Calculated properties

B3LYP-D4/C-PCM run on aqueous Si(OH)-Si at a corner of a ten-atom cage cut from silicon and capped with H, as on a (111) face, before reaction begins at the bond denoted by the dash finished: Si-Si distance (bond to the leaving group) = 2.346 Å
HSE06 ΔSCF on r²SCAN geometries run on monoclinic hafnium dioxide [P21/c], H_i–F_O pair, charge -2, on the O site with 4 Hf at 2.14 to 2.25 Å, atom: O with 4 Hf at 2.10 to 2.33 Å and 1 F at 2.47 Å, 2.2 Å from the defect (remark: such values missed their lab check) finished: core-level O 1s binding-energy shift (relative to the same site in the perfect crystal) = -0.76 eV, core-level O 1s binding-energy shift (relative to the mean over O's sites in the perfect crystal) = -0.50 eV